DFT results

cyclo[C(CH2CH3)CH2CH2CH2CH]_ads → cyclo[C(CH2CH3)CH2CH2CHCH]_ads + H_ads at the ruthenium (10-15) surface was studied in r2SCAN+rVV10//rev-vdW-DF2 (remark: the same calculation in rev-vdW-DF2 missed its lab check), where its activation barrier relative to the adsorbed reactant equals 0.24 eV and its transition-state energy referenced to the vapour-phase reactant equals -2.34 eV.